formula	space group	system	functional	result
CrN2	P-6m2	-	DFT (r2SCAN)	atomic volume 7.8 Å³ per atom
MnFe	No. 187	Mo incorporated on the Fe sublattice, 1 out of 18	WC	electronic DOS in a window of about ±0.4 eV centered on the Fermi energy 1.221 states/eV per atom